DFT (LDA) run on Zr2InC MAX phase, +2% biaxial strain in the (0001) plane finished: computed bandgap = 0.0 eV